First-principles data

r²SCAN+rVV10 run on SnTe in R3m finished: rms displacement at 298 K (Sn, c) = 0.127 Å, rms displacement at 298 K (Sn, perpendicular to c) = 0.131 Å, rms displacement at 298 K (Te, c) = 0.109 Å, rms displacement at 298 K (Te, perpendicular to c) = 0.108 Å
r²SCAN+rVV10 run on α-TiNBr in Pmmn finished: rms displacement at 298 K (Br, a) = 0.086 Å, rms displacement at 298 K (Br, b) = 0.153 Å, rms displacement at 298 K (Br, c) = 0.103 Å
r2SCAN meta-GGA run on VYS₃ in Pnma finished: rms displacement at 298 K (Y, a) = 0.078 Å, rms displacement at 298 K (Y, b) = 0.102 Å, rms displacement at 298 K (Y, c) = 0.099 Å, rms displacement at 298 K (V, a) = 0.084 Å, rms displacement at 298 K (V, b) = 0.080 Å, rms displacement at 298 K (V, c) = 0.084 Å
r2SCAN meta-GGA run on MnSiN2 in Pna21 finished: rms displacement at 298 K (N, a) = 0.066 Å, rms displacement at 298 K (N, b) = 0.064 Å, rms displacement at 298 K (N, c) = 0.066 Å
r2SCAN meta-GGA run on BaZn2As2 in P-3m1 finished: rms displacement at 298 K (Ba, c) = 0.101 Å, rms displacement at 298 K (Ba, perpendicular to c) = 0.094 Å, rms displacement at 298 K (Zn, c) = 0.105 Å, rms displacement at 298 K (Zn, perpendicular to c) = 0.110 Å, rms displacement at 298 K (As, c) = 0.089 Å, rms displacement at 298 K (As, perpendicular to c) = 0.089 Å
r2SCAN meta-GGA run on lanarkite-type MoPb₂O₅ finished: rms displacement at 298 K (O, a) = 0.145 Å, rms displacement at 298 K (O, b) = 0.170 Å, rms displacement at 298 K (O, c) = 0.163 Å
r2SCAN meta-GGA run on SmKHP₃O₁₀ in P1̄ finished: rms displacement at 298 K (O, a) = 0.108 Å, rms displacement at 298 K (O, b) = 0.112 Å, rms displacement at 298 K (O, c) = 0.108 Å
r2SCAN meta-GGA run on Rb₂Cu(H₂P₂O₇)₂·2H₂O in P1̄ finished: rms displacement at 298 K (Rb, a) = 0.168 Å, rms displacement at 298 K (Rb, b) = 0.164 Å, rms displacement at 298 K (Rb, c) = 0.158 Å, rms displacement at 298 K (Cu, a) = 0.110 Å, rms displacement at 298 K (Cu, b) = 0.122 Å, rms displacement at 298 K (Cu, c) = 0.126 Å